Computed values

With LAK on r2SCAN geometries, we obtain for an O atom (neighbours Ga at 1.85 Å (which has 4 O), Zn at 2.06 Å (5 O), In at 2.18 Å (5 O); 1.74 Å from the defect) at an O vacancy (charge +2; the missing O was bonded to 2 In and 2 Zn; nearest metals In at 2.0 Å, Zn at 2.5 Å, In at 2.6 Å, Zn at 3.1 Å and Zn at 3.3 Å) in low-density amorphous structure of InGaZnO₄ at 5.53 grams per cubic centimetre (remark: such values missed their lab check; a learned potential made the glass; includes a lasting rearrangement of the glass) a C_Q (e²qQ/h) of ¹⁷O of -3.95 MHz and an electric-field-gradient (EFG) asymmetry η of 0.55.